crystal; symmetry; method; result
La2Y2O4TeSe; Amm2; r2SCAN; "calculated density 6.018 g/cm³; average nearest-neighbor distance 2.505 Å; cell parameter a 5.621 Å; unit-cell edge length b 5.622 Å; c-axis lattice parameter 12.68 Å; average distance from Te to its 22 nearest neighbors 3.734 Å"
ZnCd2S2Se; P1; HSE06; "calculated density 5.472 g/cm³; average nearest-neighbor distance 2.469 Å; cell parameter a 4.002 Å; unit-cell edge length b 6.999 Å; c-axis lattice parameter 10.20 Å; Zn-site bond length averaged over the 2 nearest neighbours 2.407 Å"
cubic SnPb3O; #221; r2SCAN; "calculated density 9.771 g/cm³; average nearest-neighbor distance 2.732 Å; cell parameter a 5.047 Å; average distance from Pb to its 2 nearest neighbors 2.523 Å"
trigonal Rb2KCsTe2; #164; PBEsol; "calculated density 4.000 g/cm³; average nearest-neighbor distance 3.635 Å; cell parameter a 6.025 Å; c-axis lattice parameter 7.897 Å; Rb-site bond length averaged over the 7 nearest neighbours 3.735 Å"